{"formula": "Hf2N", "sg": "P42/mnm", "xc": "PBEsol", "DOS within ~0.2 eV of EF [states/eV per atom]": 0.418}
{"formula": "FeSe", "case": "sheet", "xc": "PBEsol", "remark": "doubtful", "DOS within ~0.2 eV of EF [states/eV per atom]": 0.679}